Calculated properties

Crystal; Case; Functional; Remark; Thermochemical threshold at 0 K [eV]
gas-phase ion-pair formation e⁻ + Ru(CO)3(py) → Ru(CO)2(py)⁻ + CO⁺ + e⁻; py: pyridine; r2SCAN-D4//ωB97X-D3(BJ); not checked against measurements; 14.43
reaction RuO₂Br(g) + e⁻ → RuO₂⁻(g) + Br(g); -; PBE0-D3(BJ)//ωB97X-D3(BJ); not checked against measurements; 0.59
gas-phase dissociative ionization e⁻ + ReMe → Re⁺ + CH3 + 2 e⁻; -; ωB97M-V//ωB97X-D3(BJ); "not checked against measurements; unsure, as CCSD(T) disagrees"; 10.01
polar dissociation of an isolated SeHBr molecule to SeH⁺ and Br⁻ by electron impact; -; ωB97M-V//ωB97X-D3(BJ); not checked against measurements; 8.54
reaction PBr₂(g) + e⁻ → PBr⁻(g) + Br(g); -; ωB97M-V//ωB97X-D3(BJ); not checked against measurements; 1.36
the gas-phase dissociative ionization e⁻ + Se(SH)2 → Se(SH)⁺ + SH + 2 e⁻; -; CCSD(T)//ωB97X-D3(BJ); "not checked against measurements; a ground state's spin is unsure"; 11.23
CHI₂⁺ + I + 2e⁻ channel in electron ionization of gaseous CHI₃; -; PBE0-D3(BJ)//ωB97X-D3(BJ); -; 9.66
reaction GeH₃Br(g) + e⁻ → GeH₃⁻(g) + Br(g); -; CCSD(T)//ωB97X-D3(BJ); not checked against measurements; 1.86
gas-phase dissociative electron attachment e⁻ + Mo(OEt) → Mo⁻ + OEt; -; ωB97M-V//ωB97X-D3(BJ); "not checked against measurements; a structure keeps a stray imaginary mode"; 2.37
gas-phase ion-pair formation e⁻ + 4-CF3C6H4NH2 → C7H6F2N⁺ (SMILES Nc1ccc([C](F)F)cc1) + F⁻ + e⁻; parent molecule: 4-(trifluoromethyl)aniline; B2GP-PLYP-D3(BJ)//ωB97X-D3(BJ); not checked against measurements; 7.61
ionizing electron collision with gas-phase (CF₃)₂C=CH₂ that yields the (CF₃)₂CCH cation, a neutral H atom and 2 free electrons; parent molecule: hexafluoroisobutene; B2GP-PLYP-D3(BJ)//ωB97X-D3(BJ); this method's mean absolute error is over its lab check's limit; 14.53
fragmentation of an isolated SeH(SiH₃) molecule into SeH⁻ and SiH₃ upon electron attachment; -; ωB97M-V//ωB97X-D3(BJ); not checked against measurements; 1.14
the gas-phase dissociative electron attachment e⁻ + PtCp(OH) → Pt(OH)⁻ + Cp; -; ωB97M-V//ωB97X-D3(BJ); not checked against measurements; 1.58
the gas-phase dissociative ionization e⁻ + WOF4 → WF4 + O⁺ + 2 e⁻; -; PBE0-D3(BJ)//ωB97X-D3(BJ); not checked against measurements; 20.94
reaction Ni(CO)(N₂)(g) + e⁻ → Ni(N₂)⁺(g) + CO(g) + 2e⁻; -; PBE0-D3(BJ)//ωB97X-D3(BJ); not checked against measurements; 9.20
the gas-phase ion-pair formation e⁻ + Mo(NH2)3 → Mo(NH2)2⁺ + NH2⁻ + e⁻; -; r2SCAN-D4//ωB97X-D3(BJ); not checked against measurements; 9.70
the gas-phase dissociative ionization e⁻ + Sn(OH)3 → Sn(OH)2⁺ + OH + 2 e⁻; -; PBE0-D3(BJ)//ωB97X-D3(BJ); not checked against measurements; 11.10
reaction N₂O(g) + e⁻ → NO⁻(g) + N(g); parent molecule: nitrous oxide; ωB97M-V//ωB97X-D3(BJ); not checked against measurements; 4.77
the gas-phase ion-pair formation e⁻ + IrO2H → IrO2⁺ + H⁻ + e⁻; -; PBE0-D3(BJ)//ωB97X-D3(BJ); not checked against measurements; 13.41
gas-phase dissociative electron attachment e⁻ + SiH3(OSiMe3) → SiH2(OSiMe3) + H⁻; -; ωB97M-V//ωB97X-D3(BJ); not checked against measurements; 3.20
the gas-phase dissociative electron attachment e⁻ + SnOI → SnI⁻ + O; -; CCSD(T)//ωB97X-D3(BJ); not checked against measurements; 1.79
gas-phase ion-pair formation e⁻ + SnCl2(NMe2) → SnCl(NMe2)⁺ + Cl⁻ + e⁻; -; PBE0-D3(BJ)//ωB97X-D3(BJ); "not checked against measurements; a structure keeps a stray imaginary mode"; 6.53
the gas-phase dissociative electron attachment e⁻ + CH2FBr → CHFBr + H⁻; -; ωB97M-V//ωB97X-D3(BJ); not checked against measurements; 3.45
gas-phase dissociative electron attachment e⁻ + YCl2(OEt) → YCl2 + OEt⁻; -; CCSD(T)//ωB97X-D3(BJ); not checked against measurements; 3.51
gas-phase dissociative ionization e⁻ + Si(NH2)(NMe2) → Si(NMe2)⁺ + NH2 + 2 e⁻; -; B2GP-PLYP-D3(BJ)//ωB97X-D3(BJ); not checked against measurements; 10.49
the gas-phase dissociative electron attachment e⁻ + AuCl(NH3) → Au(NH3)⁻ (as loosely held pieces) + Cl; -; r2SCAN-D4//ωB97X-D3(BJ); not checked against measurements; 2.54
gas-phase ion-pair formation e⁻ + Mo(NtBu)2Br → Mo(NtBu)2⁺ + Br⁻ + e⁻; -; r2SCAN-D4//ωB97X-D3(BJ); not checked against measurements; 7.04
gas-phase dissociative ionization e⁻ + Mo(NtBu)2(NH2) → Mo(NtBu)(NH2)⁺ + NtBu + 2 e⁻; -; ωB97M-V//ωB97X-D3(BJ); not checked against measurements; 11.23
the gas-phase dissociative ionization e⁻ + MnBr(CO) → MnBr⁺ + CO + 2 e⁻; -; ωB97M-V//ωB97X-D3(BJ); not checked against measurements; 8.27
polar dissociation of an isolated MoF₂Cl₂ molecule to MoF₂Cl⁺ and Cl⁻ by electron impact; -; r2SCAN-D4//ωB97X-D3(BJ); not checked against measurements; 9.05
gas-phase dissociative ionization e⁻ + Sc(vinyl)Cl2 → Sc(vinyl)Cl⁺ + Cl + 2 e⁻; -; PBE0-D3(BJ)//ωB97X-D3(BJ); not checked against measurements; 11.52
gas-phase ion-pair formation e⁻ + AlH(OEt) → Al(OEt)⁺ + H⁻ + e⁻; -; PBE0-D3(BJ)//ωB97X-D3(BJ); not checked against measurements; 9.46